DFT results

Q: What does PBE give for HfZr4O10 in I4/m?
A: The stiffness matrix element C33 is 526.0 GPa and the stiffness matrix element C44 is 62.05 GPa.

Task: estimate the PBE result for tetragonal YScSi in I4/mmm.
Answer: stiffness matrix element C33 178.9 GPa and stiffness matrix element C44 45.17 GPa

Task: estimate the PBE result for trigonal TiO$_{2}$ in P3$_{2}$21.
Answer: stiffness matrix element C33 101.3 GPa, stiffness matrix element C44 10.70 GPa, Poisson's ratio (Voigt–Reuss–Hill average) 0.407, polycrystalline longitudinal elastic wave velocity v$_{l}$ 6.537 km s⁻¹, transverse wave speed c$_{T}$ in a polycrystalline solid 2.594 km s⁻¹ and elastic Debye temperature θ$_{D}$ 321.9 K
Experiment gives TiO2 (phase not stated) a transverse speed of sound of 5.15 km/s (isotropic average). Experiment gives TiO2 (rutile, P42/mnm) a Poisson's ratio of 0.28, a longitudinal speed of sound of 9.26 km/s (polycrystal, Hill average from single-crystal data) and a Debye temperature of 760 K.

Q: What does PBEsol give for rutile HfO2 in P42/mnm (remark: doubtful)?
A: The stiffness matrix element C33 is 473.6 GPa.

Q: What does PBEsol give for trigonal Ga$_{2}$PAs in P3m1 (same cell size and shape as Al$_{2}$PAs)?
A: The stiffness matrix element C33 is 164.7 GPa, the stiffness matrix element C44 is 38.10 GPa, the Poisson's ratio (Voigt–Reuss–Hill average) is 0.234, the polycrystalline longitudinal elastic wave velocity v$_{l}$ is 5.338 km s⁻¹, the transverse wave speed c$_{T}$ in a polycrystalline solid is 3.146 km s⁻¹ and the elastic Debye temperature θ$_{D}$ is 372.6 K.

Q: What does r2SCAN give for InBPSb in R3m (at 3 GPa)?
A: The stiffness matrix element C33 is 212.5 GPa, the stiffness matrix element C44 is 39.46 GPa, the Poisson's ratio (Voigt–Reuss–Hill average) is 0.264, the polycrystalline longitudinal elastic wave velocity v$_{l}$ is 5.375 km s⁻¹, the transverse wave speed c$_{T}$ in a polycrystalline solid is 3.045 km s⁻¹ and the elastic Debye temperature θ$_{D}$ is 364.6 K.

Q: What does r2SCAN give for SiGe in P-6m2?
A: The stiffness matrix element C33 is 205.1 GPa, the stiffness matrix element C44 is 49.63 GPa, the Poisson's ratio (Voigt–Reuss–Hill average) is 0.200, the empirical Vickers hardness estimate is 9.519 GPa, the polycrystalline longitudinal elastic wave velocity v$_{l}$ is 6.549 km s⁻¹ and the transverse wave speed c$_{T}$ in a polycrystalline solid is 4.009 km s⁻¹.

Task: estimate the PBE result for tetragonal GeSn$_{2}$N$_{4}$ in I$\bar{4}$2d.
Answer: stiffness matrix element C33 140.5 GPa, stiffness matrix element C44 90.45 GPa, Poisson's ratio (Voigt–Reuss–Hill average) 0.250 and empirical Vickers hardness estimate 7.729 GPa

Task: estimate the PBE result for hexagonal GeSiC$_{2}$ in P6$_{3}$mc.
Answer: stiffness matrix element C33 473.7 GPa and stiffness matrix element C44 140.7 GPa

Task: estimate the PBE+D3(BJ) result for trigonal W$_{2}$S$_{3}$Se in P3m1.
Answer: stiffness matrix element C33 68.19 GPa, stiffness matrix element C44 22.48 GPa and Poisson's ratio (Voigt–Reuss–Hill average) 0.197

Q: What does PBE+D3(BJ) give for SnTiS4 in P-3m1?
A: The stiffness matrix element C33 is 39.37 GPa, the stiffness matrix element C44 is 11.77 GPa and the Poisson's ratio (Voigt–Reuss–Hill average) is 0.232.

Task: estimate the PBEsol result for HfZrGe2O8 in P-4m2.
Answer: stiffness matrix element C33 260.1 GPa, stiffness matrix element C44 42.19 GPa, Poisson's ratio (Voigt–Reuss–Hill average) 0.358, polycrystalline longitudinal elastic wave velocity v$_{l}$ 6.547 km s⁻¹, transverse wave speed c$_{T}$ in a polycrystalline solid 3.078 km s⁻¹ and elastic Debye temperature θ$_{D}$ 446.3 K

Q: What does LDA give for hexagonal Li$_{2}$Pt in P6/mmm?
A: The stiffness matrix element C33 is 276.5 GPa, the stiffness matrix element C44 is 20.18 GPa, the Poisson's ratio (Voigt–Reuss–Hill average) is 0.310, the polycrystalline longitudinal elastic wave velocity v$_{l}$ is 3.727 km s⁻¹, the transverse wave speed c$_{T}$ in a polycrystalline solid is 1.954 km s⁻¹ and the elastic Debye temperature θ$_{D}$ is 277.8 K.

Q: What does PBEsol give for hexagonal CdTe?
A: The stiffness matrix element C33 is 69.83 GPa, the stiffness matrix element C44 is 11.69 GPa, the Poisson's ratio (Voigt–Reuss–Hill average) is 0.349, the polycrystalline longitudinal elastic wave velocity v$_{l}$ is 3.193 km s⁻¹, the transverse wave speed c$_{T}$ in a polycrystalline solid is 1.538 km s⁻¹ and the elastic Debye temperature θ$_{D}$ is 158.4 K.
Measurements on CdTe (cubic, F-43m) find a Debye temperature of 160 K. Measurements on CdTe (zincblende, F-43m) find a Poisson's ratio of 0.41, a longitudinal speed of sound of 3.4 km/s (300 K) and a transverse speed of sound of 1.7 km/s (300 K).

Q: What does PBEsol give for tetragonal KLi$_{2}$AsO$_{4}$ in I$\bar{4}$2m?
A: The stiffness matrix element C33 is 71.39 GPa, the stiffness matrix element C44 is 31.84 GPa, the Poisson's ratio (Voigt–Reuss–Hill average) is 0.260, the polycrystalline longitudinal elastic wave velocity v$_{l}$ is 5.580 km s⁻¹, the transverse wave speed c$_{T}$ in a polycrystalline solid is 3.179 km s⁻¹ and the elastic Debye temperature θ$_{D}$ is 455.0 K.

Q: What does r2SCAN give for trigonal Y$_{2}$InN$_{3}$ in P$\bar{3}$m1?
A: The stiffness matrix element C33 is 324.2 GPa, the stiffness matrix element C44 is 84.14 GPa, the Poisson's ratio (Voigt–Reuss–Hill average) is 0.261, the polycrystalline longitudinal elastic wave velocity v$_{l}$ is 6.751 km s⁻¹, the transverse wave speed c$_{T}$ in a polycrystalline solid is 3.838 km s⁻¹ and the elastic Debye temperature θ$_{D}$ is 527.8 K.